Calculated properties

According to RPBE, a single Cu adatom on Co(0001) with Ta in a quarter of its top layer (remark: the added element's arrangement is assumed) has a shortest adatom–Co bond length at the global-minimum site of 2.43 Å, a Δz from the clean surface's topmost atom, at the most stable binding site of 1.75 Å, a Bader charge at the lowest-energy site of -0.04 e and an abs(m<sub>s</sub>) of the adatom from Hirshfeld partitioning, lowest-energy adsorption site of 0.05 μ_B.